Simulation summary

Task: estimate the HSE result for the Y-Si pair (Y_Hf–Si_Hf) in ferroelectric orthorhombic HfO2 (remark: shallow levels aren't counted).
Answer: minimum stable defect charge q -3 e

Task: estimate the HSE result for the O-Si pair (O_i–Si_Zr) in monoclinic ZrO2 (space group P21/c) (remark: shallow levels aren't counted).
Answer: minimum stable defect charge q -2 e